Computed values

Compound & Space group & Case & Functional & Remark & Result \\
\hline
Cu4CdZnSn2S8 & P-42m & In on Cd's site & r²SCAN with HSE06 band edges & - & transition level above valence band (+1/0) 1.12 eV; transition level below conduction band (+1/0) 0.01 eV \\
MgZnSeS & P3m1 & Tm on Zn's site & HSE & 4f levels left out & transition level above valence band (+1/0) 2.81 eV; transition level below conduction band (+1/0) 0.04 eV \\
Cu2CdGeTe3S & Cm & fluorine-on-sulfur substitution (F_S) & r²SCAN+rVV10 with HSE06 band edges & - & transition level above valence band (+1/-1) 0.33 eV; transition level below conduction band (+1/-1) 0.43 eV \\
BaHfF6 & Cmme & interstitial H & r²SCAN with HSE06 band edges & - & transition level above valence band (+1/-1) 6.21 eV; transition level below conduction band (+1/-1) 3.31 eV \\
rhombohedral Sb2Te3 & R-3m & Sb on Te's site, site 6c at 0 0 0.21 & HSE & - & transition level above valence band (0/-1) 0.00 eV; transition level below conduction band (0/-1) 0.45 eV \\
Ag2Al2TeS3 & C2 & silicon-on-aluminum substitution (Si_Al) & r²SCAN with HSE06 band edges & further charges may be stable & transition level above valence band (+1/-1) 2.15 eV; transition level below conduction band (+1/-1) 0.45 eV \\
MgZnTeSe & R3m & lithium-on-zinc substitution (Li_Zn) & r²SCAN+rVV10 with HSE06 band edges & - & transition level above valence band (0/-1) 0.11 eV; transition level below conduction band (0/-1) 2.43 eV \\
AuOF & R-3 & vacant fluorine site (Vac_F) & r²SCAN with HSE06 band edges & - & transition level above valence band (+1/0) 1.44 eV; transition level below conduction band (+1/0) 1.79 eV; transition level above valence band (0/-1) 2.71 eV; transition level below conduction band (0/-1) 0.52 eV \\